Simulation summary

rev-vdW-DF2 gives an ordered monolayer of the phosphonic acid C12H27O3P (R-PO(OH)2 → RPO3H* + ½ H2, R = dodecyl) on clean Ta-terminated θ-TaN(0001) (4.48 molecules per nm², 1 per cell) (remark: this kind of calculation missed its lab check; such changes were mostly too negative) a work-function modification Δϕ due to the coating of -3.26 eV.
optB88-vdW on rev-vdW-DF2 geometries gives an ordered monolayer of the sulfonic acid C8H18O3S (R-SO3H → RSO3* + H*, R = octyl, H* on a surface anion) on clean AlN(10-10) surface (3.24 molecules per nm², 1 per cell) (remark: this kind of calculation missed its lab check; such changes were mostly too negative) a work function shift ΔΦ on coating (vacuum-level step, excluding band bending) of -0.75 eV.
optB88-vdW on rev-vdW-DF2 geometries gives an ordered monolayer of the carboxylic acid C12H24O3 (R-COOH → RCOO* + ½ H2, R = 11-hydroxyundecyl) on bare Al(111) (3.63 molecules per nm², 1 per cell) (remark: this kind of calculation missed its lab check; such changes were mostly too negative; noisy by about 0.05 eV; a thicker slab binds a little more weakly) a work-function modification Δϕ due to the coating of -1.21 eV.
rev-vdW-DF2 predicts that an ordered monolayer of the thiol C12H26S (R-SH → RS* + ½ H2, R = dodecyl) on (110) face of bare copper (5.58 molecules per nm², 1 per cell) (remark: this kind of calculation missed its lab check; without the metal adatoms that real thiolates bind; such changes were mostly too negative; a thicker slab binds a little more weakly) has a work-function modification Δϕ due to the coating of -0.73 eV.
BEEF-vdW on rev-vdW-DF2 geometries gives an ordered monolayer of the phosphonic acid C18H39O3P (R-PO(OH)2 → RPO3H* + ½ H2, R = octadecyl) on bare RuAl(110) (3.99 molecules per nm², 1 per cell) (remark: this kind of calculation missed its lab check; r2SCAN+rVV10's magnetism here may be an artefact; such changes were mostly too negative) a work-function modification Δϕ due to the coating of -1.12 eV.
optB88-vdW on rev-vdW-DF2 geometries predicts that an ordered monolayer of the phosphonic acid C4H11O3P (R-PO(OH)2 → RPO3* + H2, R = butyl) on (110) face of bare tantalum (3.72 molecules per nm², 2 per cell) (remark: this kind of calculation missed its lab check; such changes were mostly too negative; noisy by about 0.05 eV) has a work-function modification Δϕ due to the coating of -2.61 eV.
r2SCAN+rVV10 on rev-vdW-DF2 geometries predicts that an ordered monolayer of the alcohol C18H38O (R-OH → RO* + H*, R = octadecyl, H* on a surface anion) on clean MgO(100) surface (3.25 molecules per nm², 2 per cell) (remark: this kind of calculation missed its lab check; such changes were mostly too negative; protons moved, so the layer isn't quite the equation's product) has a work function shift ΔΦ on coating (vacuum-level step, excluding band bending) of 0.06 eV.
optB88-vdW on rev-vdW-DF2 geometries gives an ordered monolayer of the amine C10H6F17N (R-NH2 → RNH2*, R = 1H,1H,2H,2H-perfluorodecyl) on clean β-Ga2O3 (010) surface (1.46 molecules per nm², 1 per cell) (remark: this kind of calculation missed its lab check; such changes were mostly too negative) a work function shift ΔΦ on coating (vacuum-level step, excluding band bending) of -0.66 eV.
optB88-vdW on rev-vdW-DF2 geometries predicts that an ordered monolayer of the carboxylic acid C12H22O2 (R-COOH → RCOO* + H*, R = undec-10-enyl, H* on a surface anion) on bare rutile SnO2(110) (3.11 molecules per nm², 2 per cell) (remark: this kind of calculation missed its lab check; sensitive to the slab's thickness; such changes were mostly too negative) has a work function shift ΔΦ on coating (vacuum-level step, excluding band bending) of -1.67 eV.
r2SCAN+rVV10 on rev-vdW-DF2 geometries predicts that an ordered monolayer of the alkyne C12H5F17 (R-C≡CH → RCC* + ½ H2, R = 1H,1H,2H,2H-perfluorodecyl) on (111) face of bare platinum (3 molecules per nm², 1 per cell) (remark: this kind of calculation missed its lab check; such changes were mostly too negative) has a work-function modification Δϕ due to the coating of -0.52 eV.
optB88-vdW on rev-vdW-DF2 geometries gives an ordered monolayer of the alcohol C8H18O (R-OH → RO* + H*, R = octyl, H* on a surface anion) on clean RuO2(110) surface (5.1 molecules per nm², 2 per cell) (remark: this kind of calculation missed its lab check; r2SCAN+rVV10's magnetism here may be an artefact; such changes were mostly too negative; noisy by about 0.05 eV; protons moved, so the layer isn't quite the equation's product; without spin, though the layer may be magnetic) a work-function modification Δϕ due to the coating of -1.37 eV.
optB88-vdW on rev-vdW-DF2 geometries predicts that an ordered monolayer of the phosphonic acid C12H24F3O3P (R-PO(OH)2 → RPO3H* + ½ H2, R = 12,12,12-trifluorododecyl) on (111) face of bare iridium (3.14 molecules per nm², 1 per cell) (remark: this kind of calculation missed its lab check; such changes were mostly too negative; noisy by about 0.05 eV) has a work-function modification Δϕ due to the coating of -1.23 eV.
r2SCAN+rVV10 on rev-vdW-DF2 geometries gives an ordered monolayer of the thiol C4H10S (R-SH → RS* + H*, R = butyl, H* on a surface anion) on clean GaN(10-10) surface (4.06 molecules per nm², 2 per cell) (remark: this kind of calculation missed its lab check; such changes were mostly too negative) a work function shift ΔΦ on coating (vacuum-level step, excluding band bending) of -0.82 eV.
BEEF-vdW on rev-vdW-DF2 geometries gives an ordered monolayer of the carboxylic acid C13H26O2 (R-COOH → RCOO* + ½ H2, R = dodecyl) on bare Ni(111) (4.81 molecules per nm², 1 per cell) (remark: this kind of calculation missed its lab check; such changes were mostly too negative) a work-function modification Δϕ due to the coating of -1.35 eV.
rev-vdW-DF2 predicts that an ordered monolayer of the carboxylic acid C13H26O2 (R-COOH → RCOO* + ½ H2, R = dodecyl) on clean TiC(100) surface (3.57 molecules per nm², 1 per cell) (remark: this kind of calculation missed its lab check; such changes were mostly too negative) has a work-function modification Δϕ due to the coating of -0.41 eV.
BEEF-vdW on rev-vdW-DF2 geometries predicts that an ordered monolayer of the thiol C4H10S (R-SH → RS* + H*, R = butyl, H* on a surface anion) on hexagonal La2O3, clean (0001) surface (3.74 molecules per nm², 2 per cell) (remark: this kind of calculation missed its lab check; such changes were mostly too negative; includes a rearrangement of the surface) has a work function shift ΔΦ on coating (vacuum-level step, excluding band bending) of -0.33 eV.